{"compound": "Bi2S3", "system": "sheet", "method": "DFT (PBE)", "mean in-plane Young's modulus of the sheet [N/m]": 66.81}
{"compound": "RbF", "system": "freestanding sheet", "method": "CHGNet 0.3.0 (machine-learned potential)", "mean in-plane Young's modulus of the sheet [N/m]": 21.51}
{"compound": "CuO", "system": "sheet", "method": "DFT (PBE)", "mean in-plane Young's modulus of the sheet [N/m]": 77.84}
{"compound": "PdTe2", "system": "freestanding sheet", "method": "DFT (PBEsol)", "mean in-plane Young's modulus of the sheet [N/m]": 36.82}
{"compound": "Cd2SSe", "system": "freestanding sheet", "method": "DFT (PBE)", "mean in-plane Young's modulus of the sheet [N/m]": 56.11}
{"compound": "MoSSe", "system": "sheet", "method": "DFT (PBEsol)", "mean in-plane Young's modulus of the sheet [N/m]": 123.9}
{"compound": "SnBiSbS4", "system": "freestanding sheet", "method": "DFT (PBEsol)", "remark": "doubtful", "mean in-plane Young's modulus of the sheet [N/m]": 91.09}
{"compound": "As2Se3", "system": "freestanding sheet", "method": "PET-OMAD-S (machine-learned potential)", "mean in-plane Young's modulus of the sheet [N/m]": 34.13}
{"compound": "ScAsSe2Te", "system": "freestanding sheet", "method": "DFT (PBEsol)", "remark": "doubtful: differences from other cells or methods may come from unequal k-meshes, smearings or other settings", "mean in-plane Young's modulus of the sheet [N/m]": 75.12}
{"compound": "Cs2O", "system": "freestanding sheet", "method": "DFT-LDA", "mean in-plane Young's modulus of the sheet [N/m]": 20.37}
{"compound": "WSTe", "system": "sheet", "method": "Stillinger-Weber (force field)", "mean in-plane Young's modulus of the sheet [N/m]": 93.41}
{"compound": "HfSSe", "system": "freestanding sheet", "method": "PW91", "mean in-plane Young's modulus of the sheet [N/m]": 73.84}
{"compound": "MoSe2", "system": "freestanding sheet", "method": "rVV10", "mean in-plane Young's modulus of the sheet [N/m]": 98.35}
{"compound": "GaN", "system": "freestanding sheet", "method": "DFT-LDA", "mean in-plane Young's modulus of the sheet [N/m]": 115.8}
{"compound": "Sb2Te3", "system": "freestanding sheet", "method": "DFT (PBE)", "mean in-plane Young's modulus of the sheet [N/m]": 55.45}
{"compound": "GeBrI", "system": "freestanding sheet", "method": "SevenNet-l3i5 (machine-learned potential)", "mean in-plane Young's modulus of the sheet [N/m]": 25.26}
{"compound": "MoSeTe", "system": "freestanding sheet", "method": "Stillinger-Weber (force field)", "mean in-plane Young's modulus of the sheet [N/m]": 88.78}
{"compound": "MnI2", "system": "freestanding sheet", "method": "PET-OMat-S (machine-learned potential)", "remark": "not the ground state", "mean in-plane Young's modulus of the sheet [N/m]": 25.78}
{"compound": "BSb", "system": "freestanding sheet", "method": "PET-OMat-S (machine-learned potential)", "mean in-plane Young's modulus of the sheet [N/m]": 78.30}
{"compound": "CdS", "system": "freestanding sheet", "method": "DFT (PBEsol)", "mean in-plane Young's modulus of the sheet [N/m]": 69.03}
{"compound": "HgGaSSe", "system": "freestanding sheet", "method": "PET-OMAD-S (machine-learned potential)", "mean in-plane Young's modulus of the sheet [N/m]": 35.01}
{"compound": "WSe2", "system": "freestanding sheet", "method": "DFT (PBEsol)", "mean in-plane Young's modulus of the sheet [N/m]": 120.4}
{"compound": "WSSe", "system": "sheet", "method": "SevenNet-l3i5 (machine-learned potential)", "mean in-plane Young's modulus of the sheet [N/m]": 80.79}
{"compound": "CdZnI4", "system": "freestanding sheet", "method": "DFT (PBEsol)", "mean in-plane Young's modulus of the sheet [N/m]": 27.98}
{"compound": "InGaSSe", "system": "freestanding sheet", "method": "DFT (PBEsol)", "mean in-plane Young's modulus of the sheet [N/m]": 63.74}
{"compound": "WMoTe4", "system": "sheet", "method": "MACE-MPA-0 (machine-learned potential)", "mean in-plane Young's modulus of the sheet [N/m]": 70.30}
{"compound": "HfSe2", "system": "freestanding sheet", "method": "r2SCAN meta-GGA", "mean in-plane Young's modulus of the sheet [N/m]": 74.54}
{"compound": "HfS2", "system": "freestanding sheet", "method": "DFT (PBEsol)", "mean in-plane Young's modulus of the sheet [N/m]": 80.90}
{"compound": "TiSeTe", "system": "freestanding sheet", "method": "PET-OMat-S (machine-learned potential)", "mean in-plane Young's modulus of the sheet [N/m]": 38.28}
{"compound": "Al2TeSe", "system": "freestanding sheet", "method": "r2SCAN meta-GGA", "mean in-plane Young's modulus of the sheet [N/m]": 67.78}
{"compound": "HfSeTe", "system": "sheet", "method": "SevenNet-l3i5 (machine-learned potential)", "mean in-plane Young's modulus of the sheet [N/m]": 45.44}
{"compound": "SnSe2", "system": "freestanding sheet", "method": "DFT (PBEsol)", "mean in-plane Young's modulus of the sheet [N/m]": 61.18}